First-principles data

When Ga at the Al position in CdAlSbSe [No. 160] (12.5% Ga) is calculated with HSE06, the lattice constant a is 4.351 Å, the lattice constant c is 21.25 Å, the mean distance from the doped site to its 4 nearest neighbours is 2.606 Å and the change in volume per atom is -0.013 %. When a neutral Cu interstitial in In$_{2}$Al$_{4}$P$_{5}$Sb [No. 156] (36-atom cell) is calculated with SCAN+rVV10 (remark: doubtful), the net spin moment of the cell is 1 μB. When W$_{2}$Mo$_{3}$S$_{9}$Se [No. 8] is calculated with LDA (remark: doubtful: it includes the strain energy of another functional's geometry), the energy of formation is -1.02 eV per atom. When BaSbAsP [C2] is calculated with HSEsol (remark: doubtful: it includes the strain energy of another functional's geometry), the energy of mixing from BaSbAs2 and BaSbP2 in the C2/m structure is 9.681 meV/atom.